## Co₃N (No. 182)
r2SCAN results
V/N: 9.7 Å³/atom

## SrMg4Au (Pmma), (100) surface, ending in half a plane of Mg over Mg and SrMgAu
r2SCAN results
E_surf: 0.83 J m⁻²

## Co₄NiS₈V (No. 160), Va_Co (q = 0) defect, site 3a at 0 0 0.24, Co-rich
r2SCAN results
unrelaxed E_form: 1.88 eV

## Ag₂Se₄SiZn (No. 82), Hᵢ defect
HSE06 results
(−1/+1) defect level above the top of the valence band: 1.39 eV
(−1/+1) defect level below the bottom of the conduction band: 0.58 eV